Simulation summary

| crystal | space group | system | theory | remark | result | lab value |
|---|---|---|---|---|---|---|
| orthorhombic AlBN₂(010) surface | Pmc2₁ | slab thickness = 5.0 Å | PW91 | - | electron affinity 3.31 eV | - |
| Ge2SeTe | Cm | - | DFT (PBEsol) | - | lowest q = 0 optical phonon frequency ν_opt (minus sign if imaginary) 64.67 cm-1 | - |
| rhombohedral Sb₂STe₂ | R3m | ultrathin sheet, 2L | HSE06@PBE | doubtful | electron affinity 3.69 eV | - |
| orthorhombic Sn₄Si₃GeO₁₆ | Imm2 | v_O⁰ (site 6 of 8), 24-atom cell, chemical potentials of the pure elements | r2SCAN meta-GGA | doubtful: it includes the strain energy of another functional's geometry | defect formation enthalpy ΔHf 4.59 eV | - |
| rhombohedral GeBi₂Te₄ | R-3m | ultrathin sheet, 2L | r2SCAN+rVV10 | - | cleaving energy 0.30 J/m² | - |
| trigonal magnesium zinc selenide (MgZn₂Se₃) | P3m1 | - | HSE06 hybrid DFT | - | calculated VBM–CBM gap 2.65 eV | - |
| orthorhombic OsB2 | Pmmn | (100) surface, 4.3 Å film | DFT (PBEsol) | - | E_surf 3.06 J/m² | - |
| niobium nitride (NbN) | - | film with its surfaces parallel to the (11-20) planes, thickness ≈ 7 Å | optB86b-vdW | - | WF 4.29 eV | - |
| Mo2Re | Fmmm | - | vdW-DF-cx | - | polycrystalline transverse sound velocity 3.128 km/s; Debye temperature ΘD from the average sound velocity 420.2 K | - |
| trigonal Si₃C₅ | P3m1 | - | DFT (PBE) | doubtful | ΔE_mix vs. P63/mmc C and P63/mmc Si 209.5 meV per atom | - |
| rhombohedral GeGaSbTe₄ | R3m | - | optB88-vdW | doubtful | density of states N(E) averaged over approximately EF ± 0.2 eV 0.267 states/eV per atom | - |
| rhombohedral lead bismuth selenide (PbBi₂Se₄) | R-3m | - | rev-vdW-DF2 | - | calculated VBM–CBM gap 0.30 eV | band gap = 0.32 eV |